1. Ti₂IrPd₂PtAl₂ [No. 115]: r²SCAN principal component of the electric field gradient at the titanium site 0.80 ×10²¹ V/m², Ti-site field-gradient asymmetry parameter 0.71, Ti quadrupolar coupling magnitude 4.80 MHz, highest Ti NQR frequency 0.973 MHz, principal component of the electric field gradient at the aluminum site 0.38 ×10²¹ V/m², Al-site field-gradient asymmetry parameter 0.50
2. Cu₃SbSe₄ [No. 31]: r²SCAN principal component of the electric field gradient at the antimony site 1.01 ×10²¹ V/m², Sb-site field-gradient asymmetry parameter 0.81, Sb quadrupolar coupling magnitude 13.3 MHz, highest Sb NQR frequency 3.63 MHz
3. ZnAl2Se4 [I-4]: r²SCAN principal component of the electric field gradient at the zinc site 0.72 ×10²¹ V/m², Zn-site field-gradient asymmetry parameter 0.00, Zn quadrupolar coupling magnitude 2.14 MHz, highest Zn NQR frequency 0.641 MHz, principal component of the electric field gradient at the selenium site -15.8 ×10²¹ V/m², Se-site field-gradient asymmetry parameter 0.26
4. NbPd₄Zn₅ [No. 123]: r²SCAN principal component of the electric field gradient at the niobium site 7.01 ×10²¹ V/m², Nb-site field-gradient asymmetry parameter 0.00, Nb quadrupolar coupling magnitude 54.2 MHz, highest Nb NQR frequency 9.04 MHz
5. TlTcCl₄ [No. 2]: r2SCAN+rVV10 principal component of the electric field gradient at the thallium site 5.09 ×10²¹ V/m², Tl-site field-gradient asymmetry parameter 0.31, principal component of the electric field gradient at the technetium site 22.3 ×10²¹ V/m², Tc-site field-gradient asymmetry parameter 0.11, Tc quadrupolar coupling magnitude 69.6 MHz, highest Tc NQR frequency 11.6 MHz
6. C₁₈H₂₈CoF₆O₆ [No. 2]: r2SCAN+rVV10 principal component of the electric field gradient at the cobalt site 13.4 ×10²¹ V/m², Co-site field-gradient asymmetry parameter 0.36, Co quadrupolar coupling magnitude 136 MHz, highest Co NQR frequency 28.8 MHz
7. TlLa₂ScO₆ [No. 14]: r²SCAN principal component of the electric field gradient at the thallium site 6.45 ×10²¹ V/m², Tl-site field-gradient asymmetry parameter 0.32, principal component of the electric field gradient at the lanthanum site -13.9 ×10²¹ V/m², La-site field-gradient asymmetry parameter 0.45, La quadrupolar coupling magnitude 69.3 MHz, highest La NQR frequency 14.5 MHz
8. Rb₄PaU₃S₁₂ [No. 229]: r2SCAN+rVV10 principal component of the electric field gradient at the rubidium site 0.173 ×10²¹ V/m², Rb-site field-gradient asymmetry parameter 0.00, Rb quadrupolar coupling magnitude 0.557 MHz, highest Rb NQR frequency 0.279 MHz, principal component of the electric field gradient at the protactinium site 0.00 ×10²¹ V/m²
9. CsLuCuTe₃ [No. 11]: r2SCAN+rVV10 principal component of the electric field gradient at the cesium site -6.40 ×10²¹ V/m², Cs-site field-gradient asymmetry parameter 0.75, Cs quadrupolar coupling magnitude 0.530 MHz, highest Cs NQR frequency 0.107 MHz, principal component of the electric field gradient at the lutetium site -5.25 ×10²¹ V/m², Lu-site field-gradient asymmetry parameter 0.47
10. NaSrScCl₆ [No. 163]: r2SCAN+rVV10 principal component of the electric field gradient at the chlorine site 5.25 ×10²¹ V/m², Cl-site field-gradient asymmetry parameter 0.98, Cl quadrupolar coupling magnitude 10.4 MHz, highest Cl NQR frequency 5.95 MHz
11. DyNiC₂ [No. 38]: r²SCAN principal component of the electric field gradient at the nickel site -0.90 ×10²¹ V/m², Ni-site field-gradient asymmetry parameter 0.74, Ni quadrupolar coupling magnitude 3.54 MHz, highest Ni NQR frequency 1.92 MHz, principal component of the electric field gradient at the carbon site -2.82 ×10²¹ V/m², C-site field-gradient asymmetry parameter 0.27
12. Li8As2Po [Immm]: r²SCAN principal component of the electric field gradient at the arsenic site -3.38 ×10²¹ V/m², As-site field-gradient asymmetry parameter 0.75, As quadrupolar coupling magnitude 25.4 MHz, highest As NQR frequency 13.8 MHz, principal component of the electric field gradient at the polonium site 7.67 ×10²¹ V/m², Po-site field-gradient asymmetry parameter 0.90
13. KTlGeO4 [P21/m]: r²SCAN principal component of the electric field gradient at the germanium site 5.86 ×10²¹ V/m², Ge-site field-gradient asymmetry parameter 0.73, Ge quadrupolar coupling magnitude 27.8 MHz, highest Ge NQR frequency 4.43 MHz
14. YHf2Ga2 [P4/mbm]: r²SCAN principal component of the electric field gradient at the gallium site 5.42 ×10²¹ V/m², Ga-site field-gradient asymmetry parameter 0.59, Ga quadrupolar coupling magnitude 22.4 MHz, highest Ga NQR frequency 11.8 MHz
15. Sr2InGe [P21/m]: r²SCAN principal component of the electric field gradient at the indium site 6.12 ×10²¹ V/m², In-site field-gradient asymmetry parameter 0.23, In quadrupolar coupling magnitude 114 MHz, highest In NQR frequency 18.9 MHz, principal component of the electric field gradient at the germanium site 1.52 ×10²¹ V/m², Ge-site field-gradient asymmetry parameter 0.87
16. Y₂RhIrIn₄ [No. 38]: r²SCAN principal component of the electric field gradient at the rhodium site 4.11 ×10²¹ V/m², Rh-site field-gradient asymmetry parameter 0.61
17. NbCr₂Si₆ [No. 21]: r²SCAN principal component of the electric field gradient at the niobium site -4.14 ×10²¹ V/m², Nb-site field-gradient asymmetry parameter 0.69, Nb quadrupolar coupling magnitude 32.1 MHz, highest Nb NQR frequency 5.14 MHz, principal component of the electric field gradient at the chromium site -2.11 ×10²¹ V/m², Cr-site field-gradient asymmetry parameter 0.70
18. La₂Bi₄O₉ [No. 5]: r²SCAN principal component of the electric field gradient at the lanthanum site 4.77 ×10²¹ V/m², La-site field-gradient asymmetry parameter 0.57, La quadrupolar coupling magnitude 23.8 MHz, highest La NQR frequency 4.92 MHz
19. CaIr₂ [No. 194]: r²SCAN principal component of the electric field gradient at the calcium site 0.10 ×10²¹ V/m², Ca-site field-gradient asymmetry parameter 0.00, Ca quadrupolar coupling magnitude 0.102 MHz, highest Ca NQR frequency 0.022 MHz
20. CsZnP₃O₉ [No. 146]: r²SCAN principal component of the electric field gradient at the cesium site -16.2 ×10²¹ V/m², Cs-site field-gradient asymmetry parameter 0.00, Cs quadrupolar coupling magnitude 1.34 MHz, highest Cs NQR frequency 0.287 MHz, principal component of the electric field gradient at the zinc site 1.25 ×10²¹ V/m², Zn-site field-gradient asymmetry parameter 0.00
21. VPd₆Cu [No. 123]: r²SCAN principal component of the electric field gradient at the vanadium site 0.66 ×10²¹ V/m², V-site field-gradient asymmetry parameter 0.00, V quadrupolar coupling magnitude 0.827 MHz, highest V NQR frequency 0.177 MHz, principal component of the electric field gradient at the copper site 0.64 ×10²¹ V/m², Cu-site field-gradient asymmetry parameter 0.00
22. AgSn₅ [No. 65]: r²SCAN principal component of the electric field gradient at the silver site 3.83 ×10²¹ V/m², Ag-site field-gradient asymmetry parameter 0.31
23. Ca₄AsTe₂Br [No. 10]: r2SCAN+rVV10 principal component of the electric field gradient at the arsenic site 2.96 ×10²¹ V/m², As-site field-gradient asymmetry parameter 0.71, As quadrupolar coupling magnitude 22.2 MHz, highest As NQR frequency 12.0 MHz, principal component of the electric field gradient at the bromine site -4.03 ×10²¹ V/m², Br-site field-gradient asymmetry parameter 0.60
24. TmYAg₂Se₄ [No. 35]: r²SCAN principal component of the electric field gradient at the silver site 5.71 ×10²¹ V/m², Ag-site field-gradient asymmetry parameter 0.07, principal component of the electric field gradient at the yttrium site 0.96 ×10²¹ V/m², Y-site field-gradient asymmetry parameter 0.08